First-principles data

Compound; Space group; Theory; Remark; Enthalpy of formation [eV/atom]
tantalum molybdenum carbide TaMo2C; P6_3/mmc; OFR2; doubtful: it includes the strain energy of another functional's geometry; -0.05
BeCd5Se2Te4; P3m1; PET-OMat-S (machine-learned potential); -; -0.45
magnesium cadmium sulfide MgCdS2; I-42d; PET-MAD-S 1.6 (machine-learned potential); -; -1.25
RbFeO6Cl; P312; DFT-PBEsol; -; -0.58
Mn3Zn2Al; Cmmm; r2SCAN+rVV10; -; -0.18
Ta-Nb-Mo-Pt compound TaNb3Mo3Pt; Pmmm; DFT (LDA); doubtful: it includes the strain energy of another functional's geometry; -0.22
yttrium tungsten selenide Y2W2Se9; P-1; DFT-PBEsol; -; -0.71
W-Pt-Ni compound WPt2Ni; I4/mmm; DFT-PBEsol; -; -0.28
lead zirconium hafnium oxide Pb2ZrHfO6; R3m; SevenNet-0 (machine-learned potential); -; -2.54
sodium potassium thallium bromide NaKTl2Br4; Cmmm; MACE-MPA-0 (machine-learned potential); -; -1.39
iridium indium germanide Ir2InGe; P4/mmm; MACE-MPA-0 (machine-learned potential); -; -0.10
magnesium rhodium lead silicide Mg4Rh4PbSi3; I4mm; DFT (r2SCAN); -; -0.55
InAlB2N4; I-42m; DFT-PBEsol; -; -0.53
zirconium tantalum vanadium silicide ZrTa2VSi2; Cm; r2SCAN+SOC; -; -0.54
Mg-Ir-Ga compound MgIrGa; I4mm; hybrid DFT (HSE06); -; -0.51
K3RbF8; Immm; r2SCAN+D3(BJ)-ATM; -; -1.86